DFT results

| Formula | Symmetry | System | experiment | Theory | Remark | Result |
|---|---|---|---|---|---|---|
| Nb2Ru6B | Fm-3m | Ta substituting for Nb, 1 in 8 | - | r2SCAN+SOC | - | substitution energy -0.20 eV |
| Rh2PtNiAl4 | R-3m | neutral Rh vacancy, 32-atom cell, from the pure elements | - | SevenNet-0 (machine-learned potential) | - | defect formation energy 1.62 eV |
| tetragonal BaAuAl₂Ge | #107 | substitutional arsenic on the germanium site, sublattice concentration 1/5 | - | GGA-PBEsol | - | density of states within about 0.4 eV of the Fermi energy 0.324 states/eV per atom |
| orthorhombic Pd₈AgZn₂ | #71 | - | - | HSE | - | calculated energy gap 0.00 eV |
| tetragonal Ba₂TaO₄ | #139 | neutral tantalum vacancy, 35 atoms/cell | - | GGA-PBEsol | - | mean outward relaxation of the nearest neighbours around the defect 0.233 Å; maximum host-atom displacement Δr_max 0.399 Å |
| monoclinic RbMn₅S₈ | #12 | - | - | GGA-PBEsol | - | calculated energy gap 0.00 eV |
| rhombohedral GaAl₃As₂Sb₂ | #160 | neutral antimony-on-arsenic antisite (next to 4 Al), 32 atoms/cell | - | PBE0 | - | calculated maximum bandgap in the neighbourhood of the Fermi energy 1.234 eV; calculated ε(lowest unoccupied) − ε(highest occupied) 1.234 eV |
| hexagonal Sc₃Ga₄Ge₂ | #189 | - | - | r2SCAN+SOC | - | density of states within about 0.2 eV of the Fermi energy 0.392 states/eV per atom |
| rhombohedral Ti₂CAs | #166 | (11-20) slab, film thickness 4.8 Å | - | PET-OMAD-S (machine-learned potential) | - | surface energy γ 2.25 J m-2 |
| orthorhombic CdIrAl₂ | #63 | - | - | PET-MAD-S 1.6 (machine-learned potential) | - | volume 17.2 A^3/atom |
| BaMgS₂ | - | (001) thin film, ≈9-Å-thick layer with the outermost Ba substituted by Sr, indices in the ordered crystal's lattice basis | - | HSE | - | calculated minimum direct energy gap 3.490 eV |
| Ba3Zn4Ga2 | C2/m | Cd substituting for Zn (next to 2 Ga and 1 Zn), 1 in 12 | - | HSE | - | density of states within about 0.4 eV of the Fermi energy 0.602 states/eV per atom |
| monoclinic ZrMoWO₈ | #9 | - | - | SCAN | - | energy at which optical absorption first reaches 10 per micrometre 3.787 eV; spectral reflectance at 589 nm 16.63 %; real part of the complex refractive index at 589 nm 2.377; extinction coefficient at 589 nm 0.000; real part of the complex refractive index at 193 nm 2.068; extinction coefficient at 193 nm 1.284 |
| CuB2SnO6 | P-1 | neutral O vacancy (site 2 of 3), 30-atom cell, from the pure elements | - | SevenNet-l3i5 (machine-learned potential) | - | defect formation energy 4.11 eV |
| triclinic V₈GaC₄ | #2 | neutral vanadium vacancy (site 4 of 4), 26 atoms per supercell, pure elements as reference | - | mBEEF | doubtful: it includes the strain energy of another functional's geometry | defect formation energy 3.92 eV |
| orthorhombic CdHg₃Zn₄Te₈ | #25 | neutral tellurium vacancy (next to 1 Cd, 2 Hg and 1 Zn), 32 atoms/cell | - | r2SCAN0 | - | calculated maximum bandgap in the neighbourhood of the Fermi energy 1.261 eV; calculated ε(lowest unoccupied) − ε(highest occupied) 1.261 eV |
| orthorhombic tantalum pentoxide (Ta₂O₅) | #65 | substitutional vanadium on the tantalum site, sublattice concentration 1/8 | undoped Ta2O5 (phase not stated): band gap 4.2 eV (300 K) | r²SCAN | - | calculated maximum bandgap in the neighbourhood of the Fermi energy 2.001 eV; calculated ε(lowest unoccupied) − ε(highest occupied) 2.001 eV |
| orthorhombic TiHf₂NbO₈ | #65 | neutral oxygen vacancy (next to 2 Hf and 1 Nb), 24 atoms/cell | - | r2SCANh | doubtful: the cell's symmetry or starting geometry may have kept it from a lower structure | calculated maximum bandgap in the neighbourhood of the Fermi energy 2.161 eV; calculated ε(lowest unoccupied) − ε(highest occupied) 0.261 eV; maximum site-projected spin moment 0.521 μB |
| orthorhombic NbFeIrNi | #47 | substitutional platinum on the nickel site, sublattice concentration 1/8 | - | BEEF-vdW | - | density of states within about 0.4 eV of the Fermi energy 0.618 states/eV per atom; spin polarization near EF -46.02 %; total spin moment ms of the cell 13.54 μB; maximum site-projected spin moment 2.044 μB |
| Ti₃Ni | - | (001) thin film, t ≈ 8 Å, outermost Ni atoms replaced with Fe | - | HISS | - | work function φ 4.22 eV |
| Zr3CN | Imm2 | - | - | DFT-LDA | - | calculated energy gap 0.00 eV |
| tetragonal Y₂Cu₇Al | #115 | substitutional iron on the copper site (site 2 of 5), sublattice concentration 1/28 | - | GGA-PBEsol | doubtful | total spin moment ms of the cell 2.03 μB |
| orthorhombic YSc₂In₃N₆ | #25 | neutral scandium-on-indium antisite (site 3 of 3), 24 atoms per supercell, pure elements as reference | - | GGA-PBEsol | - | defect formation energy -4.16 eV |
| hexagonal CaYPt₄In₂ | #187 | (11-20) slab, film thickness 4.5 Å | - | HSE | - | calculated energy gap 0.00 eV |
| tetragonal Sc₂ZrIn | #139 | (100) slab, film thickness 10.9 Å | - | r²SCAN | - | surface energy γ 1.44 J m-2 |
| wolframite-type zinc molybdate | - | (001) slab, film thickness 7.3 Å | - | HSEsol | doubtful: it includes the strain energy of another functional's geometry | surface energy γ 1.06 J m-2 |
| gamma-copper(I) iodide | - | (110) slab, film thickness 12.6 Å | - | GGA-PBEsol | - | surface energy γ 0.16 J m-2 |
| tetragonal BaAg₂Al₂ | #129 | neutral oxygen in an interstitial position, 30 atoms/cell | - | vdW-DF-C09 | - | density of states within about 0.4 eV of the Fermi energy 0.504 states/eV per atom |
| MgLa3Al2 | P4/mmm | Zn substituting for Al, 1 in 8 | - | GGA-PBEsol | - | density of states within about 0.4 eV of the Fermi energy 0.776 states/eV per atom |
| triclinic Mg₅SbZn₃S₉ | #1 | dopants close together | - | HSE | - | lattice parameter a 9.127 Å; lattice parameter b 8.873 Å; c 11.16 Å; minimum Sb–Sb separation 2.937 Å |
| CaPtN | P42/mmc | neutral N vacancy, 24-atom cell, from the pure elements | - | GGA-PBEsol | doubtful | defect formation energy 1.67 eV |
| orthorhombic Ta₃W₂Mo | #65 | - | - | r²SCAN | - | volume 16.7 A^3/atom |